Calculated properties

Crystal; Case; Method; Remark; Result
Hf0.5Zr0.5O2 in the polar orthorhombic Pca2_1 phase; (011) film at 0% biaxial strain, one quasi-random Hf16Zr16O64 cell, single domain, axis 1 the long one and 3 along the polarization as counted from fluorite; LDA; not checked against measurements; "C11 419 GPa; C22 407 GPa; C33 388 GPa; C23 137 GPa; C13 133 GPa; C12 170 GPa"
wurtzite Al0.75Sc0.25N co-doped with Ti on 8.33% of cation sites and C on 8.33% of anion sites; stress-free, one quasi-random Al32Sc12Ti4C4N44 cell, single domain; HSE06; not checked against measurements; "C11 321 GPa; C12 154 GPa; C13 132 GPa; C33 218 GPa; C44 110 GPa"
wurtzite Ga0.75Sc0.25N with In on 4.17% of the cation sites; stress-free, one quasi-random Ga34Sc12In2N48 cell, single domain; HSE06; not checked against measurements; "C11 301 GPa; C12 137 GPa; C13 117 GPa; C33 268 GPa; C44 83 GPa"
wz-ZnO:Li,Sc with 16.7% Li and 16.7% Sc as percentages of all cation sites; stress-free, one quasi-random Zn32Li8Sc8O48 cell, single domain; r2SCAN; not checked against measurements; "C11 170 GPa; C12 106 GPa; C13 92 GPa; C33 123 GPa; C44 43 GPa"
wurtzite ZnO with Na on 4.17% of the cation sites and In on 4.17% of the cation sites; stress-free, one quasi-random Zn44Na2In2O48 cell, single domain; r²SCAN+rVV10; not checked against measurements; "C11 200 GPa; C12 127 GPa; C13 113 GPa; C33 199 GPa; C44 35 GPa"
wz-AlN:Ca,Sn with 16.7% Ca and 16.7% Sn as percentages of all cation sites; stress-free, one quasi-random Al32Ca8Sn8N48 cell, single domain; PBEsol; not checked against measurements; "C11 265 GPa; C12 116 GPa; C13 100 GPa; C33 248 GPa; C44 74 GPa"
HfO2:Nd (Pca2₁, 6.25% cation-site substitution, 1.56% of O sites vacant for charge balance); (111) film at +2% biaxial strain, one quasi-random Hf30Nd2O63 cell, single domain, axis 1 the long one and 3 along the polarization as counted from fluorite; r²SCAN+rVV10; not checked against measurements; "C11 287 GPa; C22 362 GPa; C33 363 GPa; C23 108 GPa; C13 75 GPa; C12 100 GPa"
polar orthorhombic (Pca21) Hf0.5Zr0.5O2 with La on 12.5% of the cation sites and Nb on 12.5% of the cation sites; stress-free, one quasi-random Hf12Zr12La4Nb4O64 cell, single domain, axis 1 the long one and 3 along the polarization as counted from fluorite; r²SCAN+rVV10; "not checked against measurements; linear only in small strains"; "C11 219 GPa; C22 340 GPa; C33 279 GPa; C23 102 GPa; C13 41 GPa; C12 89 GPa"
wurtzite-structure GaN with 16.7% of its cation sites occupied by Lu; (0001) film at +3% biaxial strain, one quasi-random Ga40Lu8N48 cell, single domain; r²SCAN+rVV10; not checked against measurements; "C11 265 GPa; C12 104 GPa; C13 102 GPa; C33 246 GPa; C44 90 GPa"
wurtzite-structure ZnO with 41.7% of its cation sites occupied by Ca; stress-free, one quasi-random Zn28Ca20O48 cell, single domain; r²SCAN+rVV10; not checked against measurements; "C11 155 GPa; C12 113 GPa; C13 94 GPa; C33 95 GPa; C44 40 GPa"
wurtzite-structure Al0.67Sc0.33N with 25% of its cation sites occupied by Ga; stress-free, one quasi-random Al20Sc16Ga12N48 cell, single domain; PBEsol; not checked against measurements; "C11 287 GPa; C12 144 GPa; C13 127 GPa; C33 203 GPa; C44 86 GPa"
Hf0.5Zr0.5O2:Mg (Pca2₁, 3.12% cation-site substitution, 1.56% of O sites vacant for charge balance); (111) film at +2% biaxial strain, one quasi-random Zr16Hf15MgO63 cell, single domain, axis 1 the long one and 3 along the polarization as counted from fluorite; PBEsol; not checked against measurements; "C11 280 GPa; C22 357 GPa; C33 361 GPa; C23 112 GPa; C13 79 GPa; C12 101 GPa"
ZrO2:Sc (Pca2₁, 6.25% cation-site substitution, 1.56% of O sites vacant for charge balance); (001) film at +1% biaxial strain, one quasi-random Zr30Sc2O63 cell, single domain, axis 1 the long one and 3 along the polarization as counted from fluorite; r²SCAN+rVV10; not checked against measurements; "C11 317 GPa; C22 369 GPa; C33 362 GPa; C23 117 GPa; C13 95 GPa; C12 114 GPa"
wurtzite-structure AlN with 16.7% of its cation sites occupied by La; (0001) film at +1% biaxial strain, one quasi-random Al40La8N48 cell, single domain; r2SCAN; not checked against measurements; "C11 275 GPa; C12 118 GPa; C13 100 GPa; C33 293 GPa; C44 83 GPa"
wurtzite-structure ZnO with 8.33% of its cation sites occupied by Ca; (0001) film at +1% biaxial strain, one quasi-random Zn44Ca4O48 cell, single domain; LDA; not checked against measurements; "C11 207 GPa; C12 130 GPa; C13 116 GPa; C33 180 GPa; C44 39 GPa"
wz-AlN:Ca,Ta with 16.7% Ca and 8.33% Ta as percentages of all cation sites; stress-free, one quasi-random Al36Ca8Ta4N48 cell, single domain; LDA; not checked against measurements; "C11 284 GPa; C12 131 GPa; C13 119 GPa; C33 237 GPa; C44 80 GPa"